Calculated properties

PBE run on cubic SrHfO3 [Pm-3m] finished: lowest q = 0 optical phonon frequency ν_opt (minus sign if imaginary) = -37.61 cm⁻¹
MACE-MPA-0 (machine-learned potential) run on ordered Sn0.5Ge0.5O2 [F-43m] finished: lowest q = 0 optical phonon frequency ν_opt (minus sign if imaginary) = -148.9 cm⁻¹
SevenNet-l3i5 (machine-learned potential) run on ordered PbS0.5Se0.5, 2D sheet finished: lowest q = 0 optical phonon frequency ν_opt (minus sign if imaginary) = 28.93 cm⁻¹
PBE+D3(BJ) run on ordered InSe0.75S0.25 [P3m1] finished: lowest q = 0 optical phonon frequency ν_opt (minus sign if imaginary) = 20.62 cm⁻¹
PET-OMat-S (machine-learned potential) run on In3Al3PAs5 [P3m1] finished: lowest q = 0 optical phonon frequency ν_opt (minus sign if imaginary) = 32.73 cm⁻¹
SevenNet-l3i5 (machine-learned potential) run on LiSi [Fd-3m] finished: lowest q = 0 optical phonon frequency ν_opt (minus sign if imaginary) = -141.8 cm⁻¹
MACE-MPA-0 (machine-learned potential) run on MoSeTe, 2D sheet, isotropic in-plane strain of -2.4% finished: lowest q = 0 optical phonon frequency ν_opt (minus sign if imaginary) = 131.9 cm⁻¹
LDA run on ScSn3Ge4 [Pm-3m] finished: lowest q = 0 optical phonon frequency ν_opt (minus sign if imaginary) = -59.04 cm⁻¹